First-principles data

When rhombohedral Sc2Se3 [R-3, No. 148] is calculated with r²SCAN, the mean net atomic charge of Sc from Bader analysis is 1.81 e and the mean net atomic charge of Se from Bader analysis is -1.21 e.